## cubic CrPt2Sn intermetallic [#225]
MACE-MPA-0 (machine-learned potential) results
remark: not the ground state
single-crystal elastic constant C11: 116.8 GPa
single-crystal elastic constant C12: 167.5 GPa
single-crystal elastic constant C44: 53.63 GPa